cubic boron arsenide in F-43m, point defect $\mathrm{Sn_{B}}$, charge-state-specific ground-state geometry by hybrid DFT (HSE06) (remark: a charge isn't stable at this strain; not checked against measurements) => change in formation energy at a hydrostatic volume change of -1.5% (charge 0) 324 meV, change in formation energy at a hydrostatic volume change of +1.5% (charge 0) -315 meV, change in formation energy at -2% biaxial strain in the (001) plane (charge 0) 604 meV, change in formation energy at +2% biaxial strain in the (001) plane (charge 0) -730 meV, change in formation energy at -1% strain under uniaxial stress along [110] (charge 0) 146 meV, change in formation energy at +1% strain under uniaxial stress along [110] (charge 0) -194 meV
gaseous SiF2(SH), name: difluoro(sulfanyl)silicon by G0W0@ωB97X-D3(BJ)//ωB97X-D3(BJ) (remark: not checked against measurements) => binding energy of occupied level 13 (counted from the highest, with levels of like energy grouped) 17.8 eV, binding energy of occupied level 14 (counted from the highest, with levels of like energy grouped) 19.5 eV, binding energy of occupied level 15 (counted from the highest, with levels of like energy grouped) 23.6 eV, binding energy of occupied level 16 (counted from the highest, with levels of like energy grouped) 37.7 eV
gaseous CaF, name: calcium monofluoride by binary-encounter-Bethe (BEB) theory on G0W0 levels//ωB97X-D3(BJ) (remark: not checked against measurements) => electron energy at the peak of the ionization cross section 48 eV
first transition state in the aqueous cleavage of the Sn-O bond of SnF3-OSi(OH)3 (a cluster model of a silicate of Sn) by H3PO4, 3 further explicit waters, etchant at 1 mol/L, a path on which the metal first binds the new group; at this point: Sn-O forms by ωB97M-V/SMD//B3LYP-D4 => Sn-O Wiberg bond order (bond to the leaving group) 0.58, intrinsic atomic orbital charge on the central Sn 2.08 e, intrinsic atomic orbital charge on the leaving O -1.03 e, Sn-O Wiberg bond order (forming bond) 0.13
H_Mo in MoSi$_{2}$(10-11) (hexagonal, Si termination, site depth 2.4 Å), vacancy formation included, H at the side of the vacancy by RPBE on rescaled rev-vdW-DF2 geometries (remark: the same calculation in rev-vdW-DF2 missed its lab check on pure metals) => substitution energy (H taken from gaseous ½ H2, Mo returned to solid Mo) 3.07 eV, segregation energy (from the like site 4.6 Å deep, negative if this site is favored) -0.48 eV
α-cristobalite SiO2(101) with 4.9 single silanols per nm², loss peak (mostly the O-H stretch of weakly hydrogen-bonded OH bonded to Si) in the infrared difference spectrum (after less before, reacting groups only, field normal to the surface, 20 cm-1 line width) of the step Al-O-H* + Hf(NMe2)4 → Al-O-Hf(NMe2)3* + HNMe2 (earlier: AlMe3 monomer binds at O-H and loses Me as CH4, then H2O replaces the grafted group's Me with OH, releasing CH4 (twice)), 1.6 nm² cell by r²SCAN+rVV10 (remark: not checked against measurements; the product may have lower forms) => infrared intensity lost (per cell, as that of one line of the same height) 71 km/mol
adsorbed SiH$_{3}$SiH$_{2}$SiH$_{2}$ on the silicon-terminated (111) surface of CoSi$_{2}$ already bearing 1.8 PF$_{3}$ per square nanometer, cell cross-section 1.12 nm^2 by RPBE//rev-vdW-DF2 (remark: the same calculation in rev-vdW-DF2 missed its lab check on clean surfaces) => formation energy (against SiH4(g) and H2(g)) 0.03 eV
Mo–O bond cleavage in MoO$_{2}$(OH)-OMoO$_{2}$OH (a cluster model of MoO$_{3}$) by HF$_{2}$⁻ in aqueous solution, 6 added explicit waters, c(etchant) = 1 mol/L, via initial addition of the new group to the metal by LC-ωPBE-D3(BJ)/SMD//B3LYP-D4 (remark: this method missed its lab check; the change with temperature is unreliable; the metal has fewer neighbors than in many solids, so may react far more easily than its film; the metal may hold too few waters; ωB97M-V's barriers on metals are below measured ones; forms with a further bridge, which can be much lower, were left out) => log10 of the Eyring rate per bond in s⁻¹ (80 °C, 1 mol/L of etchant) 8.6
amorphous HfO$_{2}$/amorphous InGa$_{3}$Zn$_{2}$O$_{8}$ heterostructure, O atom (bonded to 1 Sn at 1.92 Å, 1 Ga at 1.92 Å and 1 In at 2.07 Å; bonded to the added Sn; 2.3 Å into the amorphous InGa3Zn2O8 from the interface) at Sn on Ga's site with added H (charge +2; 2.3 Å into the amorphous InGa3Zn2O8 from the interface) in a stack by HSE06 ΔSCF (remark: atoms' shifts narrowly missed their lab check; one small model of the interface; includes a wider rearrangement of the stack; atoms move off their sites) => core-level O 1s binding-energy shift (relative to the same atom without the defect) 0.45 eV
Pca2₁ ZrO$_{2}$ with 3.12% Be on cation sites, compensated by vacancies on 1.56% of O sites, biaxially strained (-2%) (001) film, single Zr$_{31}$BeO$_{63}$ SQS, coherent polarization reversal, O-crossing path through Pbcm (cation planes traversed) by DFT (LDA) (remark: the same calculation in r2SCAN+rVV10 missed its lab check; real films switch at far lower fields) => intrinsic coercive field from the path's steepest slope (forward) 20.0 MV/cm, intrinsic coercive field from the path's steepest slope (backward) 15.7 MV/cm
the aqueous cleavage of the Ge-Si bond of Ge(SiH3)3-SiH3 (a cluster model of SiGe) by OH⁻ with N(CH3)4⁺, 3 further explicit waters, etchant at 1 mol/L, its parts already together, direct path with no adduct by LC-ωPBE-D3(BJ)/SMD//B3LYP-D4 (remark: this method missed its lab check; in ωB97M-V/SMD it lies below a neighboring minimum, so is no barrier from that side) => Gibbs energy of the first transition state relative to the separated reactants (Ge-O forms and Ge-Si breaks, 25 °C) 123.7 kJ/mol
gaseous InPhCl2, name: dichloro(phenyl)indium by G0W0@ωB97X-D3(BJ)//ωB97X-D3(BJ) (remark: not checked against measurements) => binding energy of occupied level 20 (counted from the highest, with levels of like energy grouped) 25.4 eV, binding energy of occupied level 21 (counted from the highest, with levels of like energy grouped) 25.5 eV, binding energy of occupied level 22 (counted from the highest, with levels of like energy grouped) 25.8 eV, binding energy of occupied level 23 (counted from the highest, with levels of like energy grouped) 25.8 eV, binding energy of occupied level 24 (counted from the highest, with levels of like energy grouped) 26.8 eV
NbN (niobium nitride) in Fm-3m, under (110)[001] shear, all other stress components relaxed by DFT-PBEsol (remark: in r2SCAN the structure is unstable, or nearly so, even before it's strained; the structure may change to another form before the highest stress) => true shear stress (at 48.6% shear strain) 61.3 GPa, true shear stress (at 49% shear strain) 61.5 GPa, true shear stress (at 50.7% shear strain) 60.4 GPa, true shear stress (at 52.5% shear strain) 57.4 GPa
bare Ir(111) surface, ordered monolayer of the amine C8H19N (R-NH2 → RNH2*, R = octyl), 4.49 molecules per square nanometre, with 2 in the computational cell by BEEF-vdW on rev-vdW-DF2 geometries (remark: this kind of calculation missed its lab check; such changes were mostly too negative) => change in work function on coating -3.32 eV
HfZrO$_{4}$ (HZO) in Pc, $\mathrm{F_{O}}$-$\mathrm{Ti_{Hf}}$ associate, polar orthorhombic phase, Hf and Zr in alternate (001) planes, charge +2, spin 1/2, on the O site with 1 Hf and 2 Zr at a mean 2.11 Å, about C1 symmetry, nucleus: O with 2 Hf at 2.06 to 2.11 Å and 1 Zr at 2.19 Å, 2.78 Å from the atom with the most spin by r²SCAN on HSE06 geometries (remark: in a test radical the isotropic part was over 25% off the all-electron value) => isotropic ¹⁷O hyperfine coupling a -6.37 MHz, axial ¹⁷O hyperfine coupling b (A∥ = a + 2b) -6.01 MHz
interstitial H in amorphous In-Ga-Zn oxide (In:Ga:Zn = 1:1:4), 156-atom sample no. 2 by DFT (r2SCAN) (remark: a learned potential made the glass; the activation energy is too high, to judge by measurements) => long-range migration barrier from the deepest site (charge +1) 1.16 eV